Ga4Se3S [P3m1], Hg substituting for Ga (site 2 of 4), 1 in 16 by LDA (remark: doubtful: it includes the strain energy of another functional's geometry) → substitution energy 1.25 eV
Al<sub>3</sub>As<sub>2</sub>Sb [#156] by r2SCANh → computed widest gap near the Fermi level 1.538 eV, computed gap between filled and empty levels 1.538 eV
NbMoC2 [Pmm2], neutral Mo vacancy, 32-atom cell by PBEsol → density of states within about 0.4 eV of the Fermi level 0.503 states/eV per atom
Mg<sub>2</sub>CdZnS<sub>4</sub> [#166], Cl atom occupying a S lattice site (ClS) (next to 3 Cd and 3 Mg), 25% Cl doping by PBEsol → lattice constant a 3.623 Å, lattice constant c 42.69 Å, mean distance from the doped site to its 6 nearest neighbours 3.038 Å, change in volume per atom 14.77 %
ZrO<sub>2</sub> [#137] by revPBE → computed band gap 3.96 eV; vs experiment: band gap 5.8 eV (tetragonal)
InAl<sub>2</sub>Sb<sub>3</sub> [#119], (100) surface, 11.1 Å thick film by WC → electron affinity 4.20 eV
Pb2SnS2Te [P3m1], (11-20) surface, 6.5 Å film by PBEsol → computed band gap 0.48 eV
Al<sub>2</sub>BN<sub>3</sub> [#36], (100) surface, 13.4 Å thick film by PBE → ionization energy 4.92 eV
Hf2N2ClBr [R3m], sheet, 2 layers by PBE+D3(BJ) (remark: doubtful) → electron affinity 4.11 eV
LaCuOSe [#129], (100) surface, 6.0 Å thick film by PBE → ionization energy 3.24 eV
Pd<sub>2</sub>Ni<sub>3</sub> [#71], (001) surface, 13.5 Å thick film by PBE → surface energy 1.55 J/m²
WGe<sub>2</sub> [#139], (110) surface, 11.7 Å thick film by PBE (remark: doubtful: it includes the strain energy of another functional's geometry) → surface energy 1.64 J/m²